Computed values

MgCr$_{2}$S$_{4}$ (magnesium thiochromite) in Fd$\bar{3}$m; LAK; magnetic moment: 0.86 μB per atom
Cu$_{3}$ZnF$_{8}$ in Cmmm; GGA-PBE; magnetic moment: 0.25 μB per atom
CaRu$_{2}$ZrO$_{6}$ in R32, P = 10 GPa; r²SCAN; magnetic moment: 0.20 μB per atom
ordered Cu$_{2}$Sn$_{0.5}$Si$_{0.5}$O$_{4}$ in I$\bar{4}$; GGA-PBEsol; magnetic moment: 0.23 μB per atom
Gd$_{2}$Re$_{3}$Al$_{2}$B$_{4}$ in C2/c; PBE+U; magnetic moment: 0.00 μB per atom
Ni$_{2}$SeO in P4/mmm, P = 2.5 GPa; LAK (remark: doubtful); magnetic moment: 0.89 μB per atom
Li$_{2}$VAlO$_{4}$ in P2/m; GGA-PBE; magnetic moment: 0.25 μB per atom
RbLaMn$_{4}$As$_{4}$ in C2/m; GGA-PBE; magnetic moment: 0.00 μB per atom
V3PdZn8 in P4/mmm; GGA-PBEsol (remark: not the ground state; doubtful); magnetic moment: 0.06 μB per atom
CoPt$_{2}$Ni in Cmmm, +1.5% isotropic strain within the (100) plane; GGA-PBE (remark: not the ground state); magnetic moment: 0.00 μB per atom
rutile FeF2 in P42/mnm, +3.38% shear strain between [110] and [001]; r2SCAN+rVV10; magnetic moment: 0.00 μB per atom; vs observed: FeF2 (amorphous): saturation moment per atom 1.3 μB (film, approximate; saturated at high field, below 21 K, magnetization)
gamma′-Ni3Al in Pm-3m; GGA-PBE; magnetic moment: 0.18 μB per atom; vs observed: saturation moment per atom 0.0575 μB (L12)